Calculated properties

Compound; Symmetry; System; Method; Remark; Result
the reaction SiF3CH3* → SiF2CH3* + F* on Si-terminated PtSi(011) (axes b < a < c); -; -; RPBE//rev-vdW-DF2; the reactant is unbound in this method, so this means little; activation barrier from the adsorbed reactant 1.17 eV
CH3CH2I adsorbed on Mo(110); -; -; optB88-vdW//rev-vdW-DF2; the same calculation in rev-vdW-DF2 missed its lab check on binding energies; "harmonic free energy of adsorption at 10 Pa (200 °C) -0.21 eV; harmonic free energy of adsorption at 10 Pa (300 °C) 0.03 eV; harmonic free energy of adsorption at 10 Pa (400 °C) 0.27 eV"
HfZrO4; Pc; Al_Hf-Al_Zr, polar orthorhombic phase, alternating Hf/Zr (001) layers, charge state -2; DFT (r2SCAN); -; "Bader charge of O (one atom 3.8 Å from the defect's centre) -1.43 e; Bader charge of O (mean over 2 atoms 3.9 Å from the defect's centre) -1.39 e; Bader charge of Hf (one atom 5.3 Å from the defect's centre) 2.65 e"
(101) surface of α-cristobalite SiO2 bearing 2.4 trimethylsiloxy and 2.4 OH groups per square nanometer; -; Ga atom (bonded to 3 C, and to O of the surface) of intact adsorbed GaMe3, adsorption density 0.61 nm⁻²; r2SCAN ΔSCF on r2SCAN+rVV10 geometries; "its lab check passed, but had no case like this; one of several forms of this termination; its calibration, in a metal, may not carry over"; core-level Ga 2p3/2 binding energy (from the vacuum level of the adsorbate-free surface, calibrated to one measured line) 1121.30 eV
amorphous InGaZnO4; -; "O atom (bonded to 3 Ga; 3.55 Å from the defect) at interstitial H (charge +1; as a hydroxyl; nearest metals Ga at 2.4 Å, Zn at 2.5 Å, In at 2.7 Å, Ga at 2.8 Å and In at 3.1 Å)"; HSE06 on r2SCAN geometries; "such values missed their lab check; a learned potential made the glass"; quadrupole coupling C_Q of ¹⁷O 6.04 MHz
interstitial C near the interface of SiO2 on the polar faces of 4H-SiC; -; 0.6 Å into the amorphous SiO2 from interface 2, the C face, (000-1), of 4H-SiC against SiO2, bonded to 1 C + 2 O at charge +2, bonded to 1 C + 1 H + 1 O + 1 Si at charge -2; hybrid DFT (HSE06); "one site in one model; this method missed its lab check"; isotropic O-17 hyperfine coupling of the atom with the most spin (charge state +1) -33.5 MHz
dissociation of adsorbed CHCHCHC to adsorbed CHCHC and CH on Si-terminated HfSi(210) (lattice constants b < c < a); -; -; rev-vdW-DF2; -; "C-C distance in the transition state (breaking bond) 2.10 Å; magnitude of the transition state's imaginary frequency (rigid slab) 371 cm-1; net Bader charge on the adsorbate in the transition state -3.23 e; zero-point correction to the forward barrier -0.09 eV"
Si-terminated CoSi2(111) slab with Rh substituted at one Si site 4.5 Å below the surface; -; -; rev-vdW-DF2; -; "height of Rh above the clean surface's top atoms -4.52 Å; displacement of Rh from the lattice site 0.02 Å; distance from Rh to the nearest Co 2.35 Å; distance from Rh to the nearest Si 2.68 Å; Bader charge of Rh -0.33 e; largest displacement of a host atom 0.06 Å"
gaseous LuF2⁻; -; anion of: lutetium difluoride; ωB97M-V//ωB97X-D3(BJ); -; ground-state spin multiplicity 1
diamond cubic Si; -; Al_Si-Zn_Si, charge 0, spin 1/2, about Cs symmetry, nucleus: Al with 3 Si at 2.40 to 2.41 Å and 1 Zn at 2.88 Å, part of the defect, 4.02 Å from the atom with the most spin; DD-PBE0 on HSE06 geometries; the cell is far too small for this state; "quadrupole coupling eQVzz/h of ²⁷Al 27.0 MHz; net spin on the atom (in its Voronoi cell) 0.013 electrons"
3C-SiC; F-43m; Ni on Si's site, in its lowest form at each charge; DD-r2SCAN; not checked against measurements; "transition level above valence band (0/-1) 1.08 eV; pressure coefficient of the transition level's height above the valence band (0/-1) 8 meV/GPa; pressure coefficient of the transition level's depth below the conduction band (0/-1) -9 meV/GPa"
reaction Ru(Me-amd)2(CO)2* + H* → Ru(Me-amd)(CO)2* + HMe-amd* on Ru/Si-terminated CsCl-type RuSi(110); -; HMe-amd: N,N'-dimethylacetamidine, Me-amd: N,N'-dimethylacetamidinate; r2SCAN+rVV10//rev-vdW-DF2; this method puts whole depositions too far uphill; reaction energy (each species adsorbed separately) -2.84 eV
W2N; I41/amd; -; DFT-PBEsol; "not checked against measurements; the phonons aren't converged; the lattice has imaginary phonons at 295 K in one or more functionals"; "product ρλ of resistivity and mean free path (constant mean free path, along a) 7.67 ×10⁻¹⁶ Ω m²; product ρλ of resistivity and mean free path (constant mean free path, along c) 9.25 ×10⁻¹⁶ Ω m²; product ρλ of resistivity and mean free path (constant mean free path, averaged over directions) 8.13 ×10⁻¹⁶ Ω m²"
elementary step CH2C(O)CHCO* + * → CH2C(CH)O* + CO* on Ru(0001); -; -; RPBE//rev-vdW-DF2; -; activation barrier from the adsorbed reactant 0.76 eV
IrAl; Pm-3m; unsupported (111) film with a thickness of 1.82 nm, made, 21-layer slab, Al-terminated on both sides; PBEsol on rescaled r2SCAN geometries; this method missed its lab check on elements' work functions; work function 4.74 eV
Ge dangling bond back-bonded to three Ge atoms near the HfO2/Ge(001) interface; -; 0.7 Å into the Ge from interface 2, the lower (001) face of Ge against HfO2, total charge 0, reaction: Ge• + H2 → Ge-H + H; RPBE; "one path at one site in one model; the released atom ends up bonded, not free; an end point may not be fully relaxed; the path dips below its end; not checked against measurements"; energy of the final state relative to the neutral dangling bond alone and H2 in the gas 1.26 eV
hydroxylated (-111) face of monoclinic-phase HfO2 bearing 2.3 terminal and 2.3 bridging OH groups per square nanometer; -; "surface Hf atom (bonded to 7 O, and to O of the adsorbate; 1.8 Å below the adsorbate-free surface's top heavy atom) beside adsorbed atomic O, adsorption density 0.76 nm⁻²"; HSE06 ΔSCF on r2SCAN+rVV10 geometries; "its lab check passed, but had no case like this; less sure for a transition metal in a compound"; core-level Hf 4f7/2 binding-energy shift (relative to the substrate's own line) 0.17 eV
(100)-oriented Si0.5Ge0.5 in the 2×1 dimer reconstruction with one chemisorbed H at every dimer atom; -; "O atom (in CH3O2; bonded to H and C) of reacted HCOOH (turned into CH3O2 (with H from the slab, on Si)), adsorption density 0.82 nm⁻²"; HSE06 ΔSCF on r2SCAN+rVV10 geometries; "not checked against measurements; one random arrangement of the alloy; other products may be lower"; core-level O 1s binding-energy shift (relative to O bonded to H and C in gaseous HCOOH) -3.32 eV
In-Ga-Zn oxide (amorphous, 1:2:1 metal atomic ratio); -; nearest metal to an H on metal at an O vacancy holding one H (charge +1); LAK ΔSCF on r2SCAN geometries; "not checked against measurements; a learned potential made the glass; some sites include a lasting rearrangement of the glass"; scatter (1σ) of the core-level Ga 2p binding-energy shift (over 8 sites where that is Ga) 0.16 eV
nitrogen at the Σ5 (210)[001] symmetric tilt grain boundary in fcc copper; -; areal solute density 1/0.86 nm⁻²; DFT (r2SCAN); only its sign was checked against measurements; "Rice-Wang change in the work of separation per solute atom (negative if embrittling) (solute left where the cleavage finds it) -0.38 eV; change in the work of separation per area (solute left where the cleavage finds it) -0.07 J/m²"
second transition state for Si–Ge bond breaking in SiGe etching by liquid water (cluster model Si(GeH3)(OH)2-GeH3); -; "3 further explicit waters, in pure water, associative path; at this point: Si-Ge breaks"; B3LYP-D4/C-PCM; -; "Si-Ge distance (bond to the leaving group) 2.975 Å; magnitude of the imaginary frequency 87 cm-1"
an isolated pair of neutral Sc and Os atoms; -; lowest electronic state found, relative to the separate atoms; scalar-relativistic ωB97M-V; not checked against measurements; "interaction energy (0.7 Å apart) 655.2 eV; interaction energy (0.8 Å apart) 377.2 eV; interaction energy (0.9 Å apart) 220.7 eV"
substitutional F at the O site in a-InGaZnO with In:Ga:Zn = 1:1:4; -; -; hybrid DFT (HSE06); "a learned potential made the glass; not checked against measurements; some of its traps are shallow in r2SCAN, and may ionise in a larger cell"; standard deviation over sites of the transition level (+1/-1) 0.27 eV
NH adsorbate on the silicon-terminated (112) face of tetragonal-phase MoSi2; -; -; rev-vdW-DF2; -; "net Bader charge on the adsorbate -1.42 e; work function change on adsorption (one adsorbate per 1.24 nm²) -0.26 eV; highest harmonic wavenumber of the adsorbate 3415 cm-1"